According to rev-vdW-DF2//r2SCAN+rVV10, initially bare monoclinic HfO2(-111), after replacing 5.3 O per nm² by 2 Br each (1.31 nm² cell) (remark: a rebuilt layer, which a real surface needn't reach) has a change in vacuum level on surface modification, aligned to the potential in the slab interior of 1.39 eV.